Simulation summary

amorphous InGaZnO4 cooled from the melt at 270 K/ps, O atom (bonded to 2 In, 1 Ga and 1 Zn; 3.19 Å from the defect) at an O vacancy holding one H (charge +1; as H on metal; the missing O was bonded to 2 In and 2 Zn; nearest metals Zn at 1.7 Å, Zn at 2.0 Å, In at 2.1 Å, In at 3.0 Å and In at 3.5 Å) by LAK on r2SCAN geometries (remark: such values missed their lab check; a learned potential made the glass; the sign means little, as η is near 1) -> C_Q(¹⁷O) -1.24 MHz